Simulation summary

Q: What does HSE06-D3(BJ)//r²SCAN+rVV10 give for the reaction Si2H5* → SiH* + SiH4(g) (elimination from an adsorbed fragment; the group's SiH3 leaves with one of its own H atoms) at two bonded surface atoms (Si-Si2H5 and Si-H) on Si(110) surface with its remaining dangling bonds terminated by H (1.25 nm² cell) (remark: not checked against measurements; no saddle was found)?
A: The activation energy E_a is 2.21 eV.

Task: estimate the rev-vdW-DF2//r²SCAN+rVV10 result for the reaction O-H* + SiMe(NMe2)3 → O-SiMe(NMe2)2* + HNMe2 (SiMe(NMe2)3 = tris(dimethylamino)(methyl)silane) on methylated amorphous SiO2 (a model of SiOCH), with 2.8 Si-CH3 and 1.4 OH per nm² (1.45 nm² cell) (remark: r2SCAN+rVV10 missed its lab check on barriers; one patch of a glass that a learned potential made; the slab may have a lower form).
Answer: activation barrier relative to the adsorbed state 0.57 eV and ΔE‡ relative to the separated reactants -0.27 eV

Q: What does r²SCAN+rVV10 give for the reaction [C2H3O2]* + Mo(C6H6)2 → [C2H3O2]Mo(C6H6)* + C6H6 at a full inhibitor layer of acetic acid (bound by AcOH → C2H3O2* + ½ H2; 5.6 per nm²) on pristine TiN(100) (1.78 nm² cell) (remark: not checked against measurements; from a constrained structure, not a true saddle)?
A: The activation barrier relative to the adsorbed state is 3.72 eV.

Task: estimate the rev-vdW-DF2//r²SCAN+rVV10 result for the reaction SiH2Cl2(g) → SiHCl2* + H* (dissociative adsorption) at the two atoms of one dimer (bare Si and bare Si) on clean Si0.75Ge0.25(001)-(2×1) surface, pseudomorphically strained to Si (−1.0% strain) (2.36 nm² cell) (remark: r2SCAN+rVV10 missed its lab check on barriers; one random arrangement of the alloy).
Answer: E_a from the adsorbed state 0.36 eV, ΔE_TS with reactants at infinite separation as reference -0.01 eV, reverse activation energy 2.18 eV and effective energy barrier (largest climb from any state to any later state on the path) 0.36 eV

Task: estimate the r²SCAN+rVV10 result for the reaction N-H* + RuCp2 → N-Ru(C5H5)* + CpH (RuCp2 = bis(cyclopentadienyl)ruthenium) on β-Si3N4(0001) with mixed OH/NH termination (6.0 and 6.0 groups per nm², respectively) (1.50 nm² cell) (remark: this method missed its lab check on barriers; a higher saddle may lie on the way; a lower path may exist; a structure isn't fully relaxed; the slab has a lower form).
Answer: activation barrier relative to the adsorbed state 2.82 eV and ΔE‡ relative to the separated reactants 2.13 eV

Q: What does ωB97M-V//r²SCAN+rVV10 with a CCSD(T) cluster correction give for the reaction H2(g) + Cl* → H* + HCl(g) (exchange with a surface group; the two bonds swap partners) at a surface Ge atom on chlorine-covered germanium (110) surface (1.36 nm² cell) (remark: not checked against measurements; a higher saddle may lie on the way; includes the strain of a crowded layer)?
A: The E_a from the adsorbed state is 2.13 eV, the ΔE_TS with reactants at infinite separation as reference is 2.07 eV and the backward barrier from the adsorbed products is 2.18 eV.

Q: What does r²SCAN+rVV10 give for the etch step (*F)2(*O)3AlF → the surface without it + AlF3(g) (AlF3 leaving; once the site has reacted with 3 HF) on bare α-Al2O3(0001) (1.37 nm² cell) (remark: not checked against measurements; it's only for a move to another site; the saddle may be that of another motion)?
A: The energy barrier is 3.84 eV.

Q: What does r²SCAN+rVV10 give for the etch step *RuO + *Cl → RuOCl(g) (the Ru is an adatom, and takes Cl from the terrace) on Ru(0001) bearing 6.0 terrace Cl per nm² (1.01 nm² cell) (remark: not checked against measurements; other bonds change too)?
A: The activation energy from the initial state is 0.01 eV.

Task: estimate the r²SCAN+rVV10 result for the etch step (*Si)SiCl3 → *SiCl + SiCl2(g) (SiCl2 leaving; once the site has reacted with 2 HCl) on Si0.5Ge0.5(100)-(2×1), with one Cl on each dimer atom (1.22 nm² cell) (remark: this method missed its lab check on barriers; includes the strain of a crowded layer; one random arrangement of the alloy).
Answer: energy barrier 1.64 eV and backward barrier from the adsorbed product state 0.52 eV

Task: estimate the HSE06-D3(BJ)//r²SCAN+rVV10 result for the etch step *Hf + *NH2 + HF(g) + H2O(g) → *Hf-F + H2O(g) + NH3(g) (HF turning NH2 into NH3, with H2O as the proton's relay) on aminated monoclinic HfO2(001), with 3.8 bridging NH2 and 3.8 bridging OH per nm² (1.06 nm² cell) (remark: not checked against measurements; the surface is metastable, as it has a lower form).
Answer: E_a from the adsorbed state 0.13 eV, saddle-point energy relative to the separated reactants -0.91 eV and backward barrier from the adsorbed product state 1.06 eV

Task: estimate the r²SCAN+rVV10 result for the reaction TaCl5 → TaCl4* + Cl* (dissociative adsorption) on clean (111) surface of Ir (1.02 nm² cell) (remark: this method missed its lab check on barriers).
Answer: E_a from the adsorbed state 0.23 eV, ΔE_TS with reactants at infinite separation as reference -2.61 eV and reverse activation energy 0.44 eV

Task: estimate the RPBE//r²SCAN+rVV10 result for the reaction AsH3(g) → AsH2* + H* (dissociative adsorption; AsH2 goes to the Ga atom and H to the P atom) at the two atoms of one dimer (bare Ga and bare P) on mixed-dimer (2×4) reconstruction of clean GaP(001) (2.36 nm² cell) (remark: r2SCAN+rVV10 missed its lab check on barriers).
Answer: E_a from the adsorbed state 0.83 eV, ΔE_TS with reactants at infinite separation as reference 0.67 eV and reverse activation energy 1.39 eV